Computed values

ordered Ge0.75Si0.25O2 in No. 65 | HSE06 | formation energy from the elements -1.95 eV/atom
LaLiPo2 in No. 166 | r²SCAN+rVV10 | V/N 33.5 Å³/atom
GaIn2Ni3 in No. 191 | r²SCAN | net magnetic moment μ 0.00 μB/atom
IrThSb in No. 216 | r²SCAN | net magnetic moment μ 0.00 μB/atom